First-principles data

gaseous SnH3(SiH3), name: trihydrido(silyl)tin by ωB97M-V//ωB97X-D3(BJ) (remark: not checked against measurements) => first vertical ionization energy 10.13 eV, adiabatic ionization energy (AIE) 9.13 eV
gaseous SiOFBr, name: bromofluorooxosilicon by CCSD(T)//ωB97X-D3(BJ) => first vertical ionization energy 11.55 eV, adiabatic ionization energy (AIE) 10.98 eV
gaseous ZnMe(SMe), name: (methanethiolato)(methyl)zinc by PBE0-D3(BJ)//ωB97X-D3(BJ) (remark: not checked against measurements) => first vertical ionization energy 8.61 eV, adiabatic ionization energy (AIE) 8.44 eV
gaseous ZnEt(NiPr2), name: (diisopropylamido)(ethyl)zinc by ωB97M-V//ωB97X-D3(BJ) (remark: not checked against measurements) => first vertical ionization energy 7.24 eV, adiabatic ionization energy (AIE) 7.00 eV
gaseous ZrCpCl3, name: trichloro(cyclopentadienyl)zirconium by ωB97M-V//ωB97X-D3(BJ) (remark: not checked against measurements) => first vertical ionization energy 9.82 eV, adiabatic ionization energy (AIE) 9.32 eV, VEA 0.63 eV, adiabatic electron affinity (AEA) 1.17 eV, first VDE of the corresponding monoanion 1.55 eV
gaseous InMe2(OCH2CF3), name: dimethyl(2,2,2-trifluoroethoxo)indium by B2GP-PLYP-D3(BJ)//ωB97X-D3(BJ) (remark: not checked against measurements) => first vertical ionization energy 9.66 eV, adiabatic ionization energy (AIE) 8.74 eV, adiabatic electron affinity (AEA) 0.73 eV, first VDE of the corresponding monoanion 1.76 eV
gaseous Co(OAc), name: (acetato)cobalt by B2GP-PLYP-D3(BJ)//ωB97X-D3(BJ) (remark: not checked against measurements; spin-contaminated; an electronic state is unsure) => first vertical ionization energy 7.18 eV, adiabatic ionization energy (AIE) 6.94 eV, VEA 1.09 eV, adiabatic EA with rearrangement of the anion 1.40 eV
gaseous SiH2(NHtBu), name: (tert-butylamido)dihydridosilicon by r²SCAN-D4//ωB97X-D3(BJ) (remark: not checked against measurements) => first vertical ionization energy 7.10 eV, adiabatic ionization energy (AIE) 6.33 eV, VEA 0.20 eV, adiabatic electron affinity (AEA) 0.95 eV, first VDE of the corresponding monoanion 1.67 eV
gaseous S(OH)(OEt), name: ethoxo(hydroxo)sulfur by ωB97M-V//ωB97X-D3(BJ) (remark: not checked against measurements) => first vertical ionization energy 8.89 eV, adiabatic ionization energy (AIE) 8.26 eV, adiabatic EA with rearrangement of the anion 1.15 eV, vertical detachment energy of the rearranged anion 2.17 eV
gaseous TiCl2(NMe2), name: dichloro(dimethylamido)titanium by ωB97M-V//ωB97X-D3(BJ) (remark: not checked against measurements; unsure, as CCSD(T) disagrees) => first vertical ionization energy 7.96 eV
gaseous TiCpMe2, name: (cyclopentadienyl)dimethyltitanium by r²SCAN-D4//ωB97X-D3(BJ) (remark: not checked against measurements) => first vertical ionization energy 6.69 eV, adiabatic ionization energy (AIE) 6.45 eV, VEA 0.31 eV, adiabatic electron affinity (AEA) 0.59 eV, first VDE of the corresponding monoanion 0.81 eV
gaseous HCOCl, name: formyl chloride by r²SCAN-D4//ωB97X-D3(BJ) (remark: this method's mean absolute error is over its lab check's limit) => first vertical ionization energy 11.46 eV
gaseous In(CH2tBu)Cl2, name: dichloro(neopentyl)indium by PBE0-D3(BJ)//ωB97X-D3(BJ) (remark: not checked against measurements) => first vertical ionization energy 9.73 eV, VEA 0.24 eV, adiabatic electron affinity (AEA) 1.57 eV, first VDE of the corresponding monoanion 2.53 eV
gaseous CF2ClCF2Cl, name: 1,2-dichlorotetrafluoroethane by CCSD(T)//ωB97X-D3(BJ) => first vertical ionization energy 12.50 eV
gaseous TeOCl2, name: dichlorooxotellurium by ωB97M-V//ωB97X-D3(BJ) (remark: not checked against measurements) => first vertical ionization energy 10.58 eV, adiabatic ionization energy (AIE) 10.20 eV, VEA 0.98 eV, first VDE of the corresponding monoanion 4.25 eV
gaseous TaCl4(NSi2H6), name: tetrachloro(disilylamido)tantalum by B2GP-PLYP-D3(BJ)//ωB97X-D3(BJ) (remark: not checked against measurements) => first vertical ionization energy 10.51 eV, adiabatic ionization energy (AIE) 9.36 eV, VEA 1.85 eV, adiabatic electron affinity (AEA) 2.16 eV, first VDE of the corresponding monoanion 2.49 eV
gaseous Ir(C5Me5)(CO)2, name: dicarbonyl(pentamethylcyclopentadienyl)iridium by PBE0-D3(BJ)//ωB97X-D3(BJ) (remark: not checked against measurements) => first vertical ionization energy 6.84 eV, adiabatic ionization energy (AIE) 6.67 eV
gaseous Y(OMe), name: methoxoyttrium by PBE0-D3(BJ)//ωB97X-D3(BJ) (remark: not checked against measurements) => first vertical ionization energy 5.89 eV, adiabatic ionization energy (AIE) 5.83 eV
gaseous SbH2(OEt), name: ethoxodihydridoantimony by B2GP-PLYP-D3(BJ)//ωB97X-D3(BJ) (remark: not checked against measurements) => first vertical ionization energy 9.71 eV, adiabatic ionization energy (AIE) 8.83 eV, adiabatic electron affinity (AEA) -0.01 eV, first VDE of the corresponding monoanion 1.43 eV
gaseous FeBr(CO)4, name: bromotetracarbonyliron by B2GP-PLYP-D3(BJ)//ωB97X-D3(BJ) (remark: not checked against measurements) => first vertical ionization energy 8.99 eV
gaseous Ga(CF3)3, name: tris(trifluoromethyl)gallium by PBE0-D3(BJ)//ωB97X-D3(BJ) => first vertical ionization energy 11.39 eV
gaseous InH(NEtMe), name: (ethylmethylamido)hydridoindium by ωB97M-V//ωB97X-D3(BJ) (remark: not checked against measurements) => first vertical ionization energy 7.44 eV, adiabatic ionization energy (AIE) 6.21 eV, VEA 1.10 eV, adiabatic electron affinity (AEA) 1.65 eV, first VDE of the corresponding monoanion 1.98 eV
gaseous SnMe3(NCO), name: (isocyanato)trimethyltin by r²SCAN-D4//ωB97X-D3(BJ) (remark: not checked against measurements) => first vertical ionization energy 9.22 eV, adiabatic ionization energy (AIE) 8.85 eV, adiabatic electron affinity (AEA) 0.28 eV, first VDE of the corresponding monoanion 1.98 eV
gaseous Hf(OEt)2, name: diethoxohafnium by B2GP-PLYP-D3(BJ)//ωB97X-D3(BJ) (remark: not checked against measurements) => first vertical ionization energy 6.37 eV, adiabatic ionization energy (AIE) 6.04 eV, adiabatic electron affinity (AEA) 0.09 eV, first VDE of the corresponding monoanion 0.32 eV